Calculated properties

According to LDA on r2SCAN+rVV10 geometries, a Pca2_1 HfO2 (100) slab in vacuum (6 cation layers) (polar axis c, 1×2 cell, bare, doped with 2 In for Hf and 1 O vacancy per 51 Å² cell, dopants in the middle layers) (remark: not checked against measurements; the doped film is only metastable; includes a rearrangement of a face) has a solution energy per In, taking up bixbyite In2O3 and giving off monoclinic HfO2 of 0.818 eV per In and a size of the change in the vacuum-level discontinuity caused by doping of 0.33 eV.

At the one-shot HSE06 on r2SCAN+rVV10 orbitals and geometries level, a substrate-free film of 7 cation layers cut parallel to (0001) from a wurtzite-type ZnO crystal (P63mc) (2×2 cell, with 2 × (OH⁻ added on the positive face and H⁺ added on the negative face), doped with 1 In for Zn and 1 N for O per 36 Å² cell, dopants in the outermost cation layer at the polarization's negative face) (remark: not checked against measurements) shows a solution energy (taking up bixbyite In2O3 and NH3 and giving off wurtzite ZnO and H2O) of 0.981 eV per In.